First-principles data

GGA-PBEsol gives the (101) surface of Ru2ZnO6 (space group P42/mnm) (8.1 Å film) a surface energy per unit area of 1.3 J/m².
HSE gives monoclinic Al$_3$In$_2$P$_3$As$_2$ (space group Cm, No. 8) an a-axis length of 13.36 Å, a b-axis lattice constant of 4.044 Å, a length of lattice vector c of 9.923 Å, a ρ$_{calc}$ of 3.933 g/cm^3, a mean nearest-neighbour distance of 2.426 Å and a lattice parameter β (conventional cell) of 119.3 deg.
HSE gives the (100) tetragonal ordered Cd$_{0.25}$Zn$_{0.75}$O surface (space group I$\bar{4}$2m, No. 121) (9.4 Å film) a surface energy per unit area of 2.0 J/m².
r²SCAN predicts that tetragonal Fe$_4$MnV$_5$ (space group P4/mmm, No. 123) (remark: doubtful) has an enthalpy of formation of -0.1 eV/atom.